First-principles data

Q: What does r2SCAN + SOC give for triclinic C12H8N2NaO8P (space group P-1)?
A: The valence spin splitting is 0.00 meV, the valence spin splitting coefficient α is 0.00 eV Å, the conduction spin splitting is 0.00 meV and the conduction spin splitting coefficient α is 0.00 eV Å.

Q: What does r2SCAN + SOC give for Rb5AgO2(CO3) (space group Pmm2)?
A: The valence spin splitting is 0.00 meV and the conduction spin splitting is 0.00 meV.

Q: What does r2SCAN + SOC give for MgSn(CO3)2 (space group R-3)?
A: The valence spin splitting is 0.00 meV, the valence spin splitting coefficient α is 0.00 eV Å, the conduction spin splitting is 0.00 meV and the conduction spin splitting coefficient α is 0.00 eV Å.

Task: estimate the r2SCAN + SOC result for tetragonal LaTe2O5Br (space group I4/mmm).
Answer: valence spin splitting 0.00 meV, valence spin splitting coefficient α 0.00 eV Å, conduction spin splitting 0.00 meV and conduction spin splitting coefficient α 0.00 eV Å

Task: estimate the r2SCAN + SOC result for YBiO2I2 (space group P4mm).
Answer: valence spin splitting 15 meV, valence spin splitting coefficient α 0.45 eV Å, conduction spin splitting 19 meV and conduction spin splitting coefficient α 0.58 eV Å

Task: estimate the r2SCAN + SOC result for orthorhombic HgScF5 (space group Immm).
Answer: valence spin splitting 0.00 meV, valence spin splitting coefficient α 0.00 eV Å, conduction spin splitting 0.00 meV and conduction spin splitting coefficient α 0.00 eV Å

Q: What does r2SCAN + SOC give for trigonal La2SnI2 (space group P-3m1)?
A: The valence spin splitting is 0.00 meV, the valence spin splitting coefficient α is 0.00 eV Å, the conduction spin splitting is 0.00 meV and the conduction spin splitting coefficient α is 0.00 eV Å.

Q: What does r2SCAN + SOC give for orthorhombic C7H14Cl2O3 (space group Pmn21)?
A: The valence spin splitting is 0.00 meV and the conduction spin splitting is 0.00 meV.